DFT results

Compound	Symmetry	System	Theory	CBM depth below vacuum [eV]	measured
silver sulphide(100) surface	No. 19	d_slab = 8.8 Å	r2SCAN	4.0	Ag2S (P21/c): electron affinity = 3.66 eV
TiHf2S4Se2	-	Se(S)⁰ (next to 2 Hf and 1 Ti) in a sheet, 27-atom supercell	LDA	5.7	-
AgNa2Cl3(110) surface	No. 139	d_slab = 11.1 Å	HSE06	2.5	-
Zn3Cd2Se5(100) surface	No. 119	d_slab = 8.2 Å	r2SCAN+D3(BJ)-ATM	3.9	-
Al3PAs2(100) surface	No. 119	d_slab = 7.9 Å	HSE06	4.1	-
Hf2N2O	P21/m	(010) surface, 5.1 Å film	PBEsol	2.8	-
scandium tantalate(100) surface	No. 31	d_slab = 7.8 Å	r2SCAN+rVV10	2.7	-
PtSnHfSe6	No. 146	atomically thin sheet, 3 monolayers	HISS	4.7	-